Calculated properties

Formula  System  Method  Remark  Result
H interstitial in low-density amorphous InGaZnO₄ (5.53 g/cm³)  sample-averaged  HSE06 + transition-state theory with r2SCAN prefactors  a learned potential made the glass; the activation energy is too high, to judge by measurements  log D (base 10, D in cm²/s) at 100 °C with EF pinned at the CBM and trapping in the -1 charge state -19.0; log D (base 10, D in cm²/s) at 200 °C with EF pinned at the CBM and trapping in the -1 charge state -15.3; log D (base 10, D in cm²/s) at 300 °C with EF pinned at the CBM and trapping in the -1 charge state -13.0; log D (base 10, D in cm²/s) at 400 °C with EF pinned at the CBM and trapping in the -1 charge state -11.3
hydrogen interstitial (H_i) in amorphous In-Ga oxide with In:Ga = 1:5  number of atoms: 180, sample index: 4  HISS + transition-state theory with r2SCAN prefactors  a learned potential made the glass; the activation energy is too high, to judge by measurements  log D (base 10, D in cm²/s) at 100 °C with EF pinned at the CBM and trapping in the -1 charge state -22.9; log D (base 10, D in cm²/s) at 200 °C with EF pinned at the CBM and trapping in the -1 charge state -18.2; log D (base 10, D in cm²/s) at 300 °C with EF pinned at the CBM and trapping in the -1 charge state -15.1; log D (base 10, D in cm²/s) at 400 °C with EF pinned at the CBM and trapping in the -1 charge state -13.0
an O vacancy in amorphous Ga2O3  180-atom sample no. 1  DD-PBE0 + transition-state theory with r2SCAN prefactors  a learned potential made the glass; not checked against measurements; the highest saddle's energy is only estimated  log10 of the defect diffusion coefficient in cm²/s for charge state +2 at 100 °C -27.9; log10 of the defect diffusion coefficient in cm²/s for charge state +2 at 200 °C -22.2; log10 of the defect diffusion coefficient in cm²/s for charge state +2 at 300 °C -18.5; log10 of the defect diffusion coefficient in cm²/s for charge state +2 at 400 °C -15.8